DFT results

When V2NbNaO8 (space group Pmmn) is calculated with r²SCAN, the largest spin moment on one atom is 0.000 μB.
When AgCoV (space group Imm2) (-1.5% equibiaxial strain in (001)) is calculated with GGA-PBE (remark: doubtful), the lattice constant a is 2.922 Å, the lattice constant b is 3.070 Å, the lattice constant c is 9.279 Å, the density is 8.687 g/cm³, the mean distance to the nearest neighbour is 2.495 Å and the shortest distance from Co to its first shell of neighbours is 2.364 Å.
We ran LDA on GaIn (space group Pm-3m) (remark: doubtful) and found that its mean Fermi velocity is 14.76 10⁵ m/s.
When Li16Nb2N8O (space group R-3) (+0.8% biaxial strain in the (0001) plane) is calculated with PET-OMat-S (machine-learned potential), the volume is 9.8 Å³/atom.
We ran GGA-PBEsol on AlIn3O6 (space group R3) (biaxially strained by -3.6% in the (0001) plane, cell otherwise fixed) and found that its energy relative to the unstrained cell is 48.55 meV/atom and its mean in-plane stress, positive in tension is -20.30 GPa.
We ran r²SCAN on MgHgSe2 (space group P3m1) (P3m1 atomic arrangement with 12% mixed pairs) and found that its calculated band gap is 0.17 eV.
Measurements on C (Fd-3m) find a highest zone-centre phonon of 1332 cm⁻¹ (diamond, single crystal, Raman). When diamond (carbon) is calculated with GGA-PBE (remark: without LO-TO splitting), the top optical phonon is 1308 cm-1.
We ran r²SCAN on Ti6InSb (space group P-6m2) (at 7.5 GPa) and found that its volume is 16.9 Å³/atom.
When InNaO (space group P4/mmm) is calculated with r²SCAN, the density of states within about 0.2 eV of the Fermi level is 0.193 states/eV per atom and the mean Fermi velocity is 6.876 10⁵ m/s.
When SnZnO2 (space group P4/nmm) is calculated with rev-vdW-DF2, the volume is 17.1 Å³/atom.
When WMoS3Se (space group Pm) is calculated with rVV10, the volume is 19.2 Å³/atom.
We ran PBE0 on InScN2 (space group R-3m) (under 8 GPa pressure) and found that its calculated band gap is 3.88 eV.
When SbAlP2 (space group R3m) is calculated with r²SCAN (remark: doubtful), the density of states within about 0.2 eV of the Fermi level is 0.069 states/eV per atom.
When TaMo3S6Se2 (space group P3m1) (-1.5% equibiaxial strain in (0001)) is calculated with GFN1-xTB (tight binding) (remark: doubtful: it relaxed to a cell whose proportions differ from the given one's by over 8%), the density of states within about 0.4 eV of the Fermi level is 0.227 states/eV per atom, the energy relative to the unstrained cell is 4.661 meV/atom and the mean in-plane stress, positive in tension is -2.866 GPa.
We ran GGA-PBEsol on B2 NiAl (space group Pm-3m) (-1.6% biaxial strain in the (110) plane) and found that its density of states within about 0.2 eV of the Fermi level is 0.402 states/eV per atom, its mean Fermi velocity is 7.460 10⁵ m/s, its energy relative to the unstrained cell is 6.809 meV/atom and its mean in-plane stress, positive in tension is -5.913 GPa.
When AuNa3Cl4 (space group I4/mmm) is calculated with PET-OMat-S (machine-learned potential), the bulk modulus is 29 GPa.